DFT results

Fe4Co3Ni (space group Cmmm), -1.5% uniaxial strain along [010] | PBEsol | calculated band gap: 0.00 eV
cubic PTO (space group #221) | PW91 | calculated band gap: 1.66 eV
In₃AlAs₄ (space group #8), uniaxial strain ∥ [100]: +2% | TPSS | calculated band gap: 0.00 eV
Mg₃BiPAs₂ (space group #187), P = 0.5 GPa | HSE06 | calculated band gap: 0.00 eV
zinc aluminate spinel (space group #227) | HSE06 | calculated band gap: 5.93 eV
BaPbSn₂O₆ (space group #25), P = 8 GPa | HSE06@PBE | calculated band gap: 2.97 eV
Pt₃Pd₃GeSi₂ (space group #38), -2.4% equibiaxial strain in (001) | PBEsol | calculated band gap: 0.00 eV
In₂PAs (space group #160), +3% axial strain along [11-20] at fixed cross-section | LAK | calculated band gap: 0.40 eV
InB₂N₃ (space group #156) | HSEsol | calculated band gap: 0.63 eV
Ti₃CrCN₃ (space group #8), uniaxial strain ∥ [001]: -1% | PBEsol | calculated band gap: 0.00 eV
AuSbPI (space group #156) | SCAN | calculated band gap: 0.00 eV
HfZr₇N₈ (space group #139) | PBE | calculated band gap: 0.00 eV
BaZrO₃ (BZO) (space group #63), constrained to the SrZrO₃ lattice | HSE06@PBE | calculated band gap: 5.29 eV; vs observed: unstrained BaZrO3 (cubic perovskite, Pm-3m): band gap = 5.3 eV
BaSrTi₂O₆ (BST50) (space group #160), +2% equibiaxial strain in (0001) | PBE | calculated band gap: 2.29 eV; vs observed: Ba0.5Sr0.5TiO3 (alloy, Pm-3m): optical gap = 3.96 eV (film)
cubic Ca₃PCl₃, +3.6% shear, axes [110] and [001] | HSE06@PBE | calculated band gap: 2.75 eV
Rb₂CdF₂Cl₂ (space group #123), constrained to the K₂CdF₂Cl₂ lattice | PBE0 | calculated band gap: 5.54 eV
ZrB₁₂ (zirconium dodecaboride) (space group #225) | PBE | calculated band gap: 0.00 eV; vs observed: band gap = 0 eV (a metal, no gap)
SrCa₃O₄ (space group #12) | HSE06@PBE | calculated band gap: 5.41 eV
InGaAl₂N₄ (space group #187), P = 4 GPa | HSE06@PBE | calculated band gap: 2.63 eV
SrGeCrNbO₆ (space group #216), constrained to the SrSnCrNbO₆ lattice | r2SCAN | calculated band gap: 1.22 eV
Ge₂V₂Te₅ (space group #164), P-3m1 ordering, 0% unlike pairs | r²SCAN+rVV10 | calculated band gap: 0.00 eV
ZnSiO₃ (zinc metasilicate) (space group #12) | PBE0@PBE | calculated band gap: 5.32 eV
TaNbAs₂ (space group #44), +0.5% equibiaxial strain in (001) | PBEsol | calculated band gap: 0.00 eV
Mg₃ZnO₄ (space group #221), uniaxial strain ∥ [110]: +1% | HSE06@PBE | calculated band gap: 3.93 eV
VHfTaC₃ (space group #164) | rev-vdW-DF2 | calculated band gap: 0.00 eV
La₂YAlO₆ (space group #156) | HSE06@PBE | calculated band gap: 3.97 eV
Cd₃SeTe₂ (space group #156), uniaxial strain ∥ [0001]: -1% | HSE06@PBE | calculated band gap: 0.95 eV
RbLaAsCl (space group #160), -0.5% equibiaxial strain in (0001) | HSE06@PBE | calculated band gap: 2.58 eV
SiC (silicon carbide) (space group #156) | HSE06@PBE | calculated band gap: 2.69 eV; vs observed: SiC (2H, P63mc): band gap = 3.33 eV
Cd3BeS2Se2 (space group Cmm2) | PBEsol+D3(BJ) | calculated band gap: 1.23 eV
FeSi-type osmium monosilicide | HSE06@PBE | calculated band gap: 0.97 eV; vs observed: band gap = 0.34 eV (cubic)
SiO₂ (silicon dioxide) (space group #180), P = 6 GPa | HSE06 | calculated band gap: 7.44 eV; vs observed: SiO2 (phase not stated) at ambient pressure: band gap = 9.0 eV (indirect)